| Crystal | Symmetry | Case | Functional | Result |
|---|---|---|---|---|
| ZrSc₂As₂SeS | Pmmm | m/n superlattice, m = 1, n = 1 | MACE-MPA-0 (machine-learned potential) | formation energy -1.27 eV per atom |
| SnS2 | - | sheet | MS2 | ionization potential 7.04 eV |